DFT results

1. PbO(100) (Pbcm)/Na₂HgO₂(001) (I4/mmm) heterojunction: r²SCAN+rVV10 with HSE06 band edges valence offset (film less substrate) -0.51 eV, conduction offset (film less substrate) -0.40 eV
2. 4H-SiC channel with an a-Al₀.₅Si₀.₅O₁.₂₇N₀.₃₂ dielectric: r²SCAN with hybrid band edges (remark: a learned potential made the glass; this method failed a lab check: barrier for electrons) electron barrier 1.695 eV
3. V₂AlC/SiGe(110) interface: r2SCAN interface energy 0.79 J/m²
4. PdZn/AlN(10-10) interface: r2SCAN interface energy 2.26 J/m²
5. CdSe(110) (F-43m)/Cu₂SnS₃(010) (Cc) heterojunction: r²SCAN+rVV10 with HSE06 band edges valence offset (film less substrate) -0.44 eV, conduction offset (film less substrate) 0.35 eV
6. NbN(10-10) (P-6m2) on top of HfO₂(111) (Fm-3m): r²SCAN+rVV10 shortest distance across 1.98 Å, interface dipole 0.05 eV
7. ScNiBi(110) (F-43m)/KI(110) (Fm-3m) heterojunction: r²SCAN+rVV10 with HSE06 band edges valence offset (film less substrate) 3.84 eV, conduction offset (film less substrate) -0.67 eV
8. La₂Si₂O₇(011) (P2₁/c) on top of BaTiO₃(11-20) (R3m): r²SCAN+rVV10 work of separation 1.12 J/m², shortest distance across 2.12 Å, interface dipole -0.73 eV
9. Ta₄AlC₃(0001) (P6₃/mmc) on top of BN(0001) (P6₃/mmc): r²SCAN+rVV10 shortest distance across 2.24 Å, interface dipole 1.48 eV
10. crystalline Pt₃Ni/a-Al₂O₃ gate stack, with 2 interfacial O atoms per nm²: r2SCAN (remark: a learned potential made the glass; this method failed its lab check) effective work function 5.791 eV
11. OsB₂/diamond(100) interface: r²SCAN with HSE06 band edges (remark: this method failed its lab check) electron barrier 4.57 eV, hole barrier 0.73 eV
12. P63/mmc Os(10-10) on Immm Na2PtO2(011): r²SCAN+rVV10 (remark: this method failed a lab check: work of separation) work of separation 0.93 J/m²
13. NiPt/a-SiO₂ gate stack: r²SCAN with HSE06 band edges (remark: a learned potential made the glass; doubtful) hole barrier 4.49 eV
14. N in place of Ge or Si at the interface of SiO2 on Si0.5Ge0.5(001), 1.62×10¹⁴ per cm²: r2SCAN (remark: another sort of site lies lower; a lone dopant may differ; an idealized interface; this method failed its lab check) segregation energy (from the interior of Si0.5Ge0.5) -1.53 eV, potential step from the dopant (rise of SiO2's bands against Si0.5Ge0.5's) -0.07 eV
15. AlP(110) (F-43m)/HfO₂(010) (Pbca) heterojunction: r²SCAN+rVV10 with HSE06 band edges valence offset (film less substrate) 3.33 eV, conduction offset (film less substrate) -0.41 eV
16. Hf₅Ga₃/CdSe(000-1) interface: r²SCAN with HSE06 band edges (remark: this method failed its lab check) electron barrier -0.46 eV, hole barrier 1.88 eV